Calculated properties

compound  method  remark  result
the gas-phase reaction Zr(MeCp)Me3 → Zr(MeCp)Me2 + Me  PBE0-D3(BJ)  not checked against measurements  BDE at 298 K 293.7 kJ/mol; molar reaction entropy Δ_rS_m at 298 K and 1 bar 164 J/(mol K)
gas-phase reaction AuBr → Au + Br  ωB97M-V//PBE0-D3(BJ)  not checked against measurements  BDE at 298 K 248.1 kJ/mol; reaction free energy at 298 K and 1 bar 220 kJ/mol; reaction free energy at 500 K and 1 bar 202 kJ/mol; reaction free energy at 700 K and 1 bar 182 kJ/mol